First-principles data

Calculations on a Zn atom (bonded to 4 O at 1.91 to 2.14 Å) in amorphous In-Zn mixed oxide with a molar In-to-Zn ratio of 2:1 (melt-quench model no. 8, without defects) with HSE06 on r2SCAN geometries (remark: such values missed their lab check; a learned potential made the glass) yield a ⁶⁷Zn quadrupolar coupling constant C_Q of 23.3 MHz. Calculations on a Zn atom (bonded to 4 O; 3.91 Å from the defect) at an O vacancy (charge 0; the missing O was bonded to 1 In and 2 Zn; nearest metals Zn at 1.9 Å, Zn at 2.0 Å, Ga at 2.7 Å, In at 2.7 Å and Zn at 3.5 Å) in a-In–Ga–Zn–O with cation ratio In:Ga:Zn = 1:1:2 with r²SCAN (remark: such values missed their lab check; a learned potential made the glass) yield a ⁶⁷Zn quadrupolar coupling constant C_Q of 32.6 MHz and an electric field gradient asymmetry parameter of 0.42. With HSE06 on r2SCAN geometries, we obtain for a Zn atom (bonded to 4 O at 1.91 to 2.08 Å) (the lower in coupling of 2 such) in amorphous Ga-Zn oxide (Ga:Zn = 1:5) (defect-free, quenched sample 4) (remark: such values missed their lab check; a learned potential made the glass) a ⁶⁷Zn quadrupolar coupling constant C_Q of 24.8 MHz. Calculations on a Zn atom (bonded to 4 O at 1.95 to 2.03 Å) (the lower in coupling of 2 such) in amorphous In-Zn oxide (In:Zn = 1:2) (defect-free, quenched sample 3) with HSE06 on r2SCAN geometries (remark: such values missed their lab check; a learned potential made the glass) yield a ⁶⁷Zn quadrupolar coupling constant C_Q of 15.1 MHz. With HSE06 on r2SCAN geometries, we obtain for a Zn atom (bonded to 4 O and 1 H; to 4 O without the defect; 1.66 Å from the defect) at interstitial H (charge -1; as H on metal; nearest metals Zn at 1.6 Å, Zn at 1.7 Å, Zn at 2.8 Å, Zn at 2.8 Å and Ga at 3.0 Å) in a-In–Ga–Zn–O with cation ratio In:Ga:Zn = 2:1:3 (remark: such values missed their lab check; a learned potential made the glass; usually not the lowest form at this charge) a ⁶⁷Zn quadrupolar coupling constant C_Q of 17.4 MHz. With r²SCAN, we obtain for a Zn atom (bonded to 4 O; 3.97 Å from the defect) at interstitial H (charge +1; as a hydroxyl; nearest metals Zn at 2.5 Å, Zn at 2.5 Å, Zn at 2.6 Å, Ga at 3.1 Å and In at 3.6 Å) in a-In–Ga–Zn–O with cation ratio In:Ga:Zn = 1:3:6 (remark: such values missed their lab check; a learned potential made the glass; includes a lasting rearrangement of the glass) a ⁶⁷Zn quadrupolar coupling constant C_Q of 24.6 MHz and an electric field gradient asymmetry parameter of 0.77. Calculations on a Zn atom (bonded to 4 O; to 3 O without the defect; 2.59 Å from the defect) at an O vacancy with one H 2.1 Å away (charge +1; as H on metal; the missing O was bonded to 3 Ga; the metals nearest to the vacant site are Ga at 1.9 Å, Ga at 2.2 Å, Ga at 2.4 Å, Zn at 2.6 Å and Zn at 2.7 Å) in amorphous Ga-Zn oxide (Ga:Zn = 1:2) with LAK on r2SCAN geometries (remark: such values missed their lab check; a learned potential made the glass) yield a ⁶⁷Zn quadrupolar coupling constant C_Q of 35.4 MHz. Calculations on a Zn atom (bonded to 5 O; 3.84 Å from the defect) at interstitial H (charge -1; as H on metal; nearest metals Zn at 1.7 Å, In at 2.0 Å, Zn at 2.8 Å, In at 3.3 Å and Zn at 3.4 Å) in a-In–Ga–Zn–O with cation ratio In:Ga:Zn = 1:1:4 with LAK on r2SCAN geometries (remark: such values missed their lab check; a learned potential made the glass; usually not the lowest form at this charge) yield a ⁶⁷Zn quadrupolar coupling constant C_Q of -18.9 MHz. Calculations on a Zn atom (bonded to 4 O at 1.88 to 2.08 Å) in amorphous In-Zn mixed oxide with a molar In-to-Zn ratio of 1:5 (melt-quench model no. 3, without defects) with r²SCAN (remark: such values missed their lab check; a learned potential made the glass) yield a ⁶⁷Zn quadrupolar coupling constant C_Q of 48.7 MHz and an electric field gradient asymmetry parameter of 0.47. With HSE06 on r2SCAN geometries, we obtain for a Zn atom (bonded to 3 O; to 4 O without the defect; 2.27 Å from the defect) at an O vacancy (charge +2; the missing O was bonded to 4 Zn; nearest metals Zn at 2.3 Å, Zn at 2.5 Å, Zn at 2.7 Å, Zn at 2.7 Å and Ga at 3.3 Å) in amorphous Ga-Zn mixed oxide with a molar Ga-to-Zn ratio of 1:1 (remark: such values missed their lab check; a learned potential made the glass) a ⁶⁷Zn quadrupolar coupling constant C_Q of 51.4 MHz. Calculations on a Zn atom (bonded to 4 O; 3.72 Å from the defect) at an O vacancy holding one H (charge -1; as H on metal; the missing O was bonded to 1 In, 1 Ga and 1 Zn; nearest metals Ga at 1.6 Å, In at 1.9 Å, Zn at 1.9 Å, Ga at 3.2 Å and In at 3.5 Å) in amorphous InGaZnO4 (cooled at 3 K/ps) with LAK on r2SCAN geometries (remark: such values missed their lab check; a learned potential made the glass; metals trap two of the electrons, and in HSE06 such forms are almost never as stable as charge +1; includes a lasting rearrangement of the glass) yield a ⁶⁷Zn quadrupolar coupling constant C_Q of -34.4 MHz. Calculations on a Zn atom (neighbours O at 1.87, 1.95 and 2.12 Å; H at 1.71 Å; nearest metal In at 2.88 Å; 1.71 Å from the defect) at an O vacancy holding one H (charge +1; as H on metal; the missing O was bonded to 2 In and 2 Zn; nearest metals Zn at 1.9 Å, In at 2.1 Å, In at 2.2 Å, Zn at 2.3 Å and Zn at 3.0 Å) in amorphous In-Zn mixed oxide with a molar In-to-Zn ratio of 1:1 with HSE06 on r2SCAN geometries (remark: such values missed their lab check; a learned potential made the glass) yield a ⁶⁷Zn quadrupolar coupling constant C_Q of -27.5 MHz and an electric field gradient asymmetry parameter of 0.56.